With r2SCAN+rVV10, we obtain for Y2MgTe4 (P-1) (nonmagnetic calculation) a theoretical density of 5.22 g/cm3 and a cohesion energy of 4.39 eV/atom.
With r2SCAN+rVV10, we obtain for PdTa2O7 (C2/c) a cell volume per atom of 11 Å³ per atom.